1. LaZn2 (space group P6/mmm), +1.5% shear strain between [1-100] and [0001]: PET-OMat-S (machine-learned potential) (remark: without LO-TO splitting) highest optical phonon frequency at Γ 160 cm^-1
2. ScInN2 (space group R-3m), at 8 GPa: DFT-PBEsol (remark: without LO-TO splitting) highest optical phonon frequency at Γ 610 cm^-1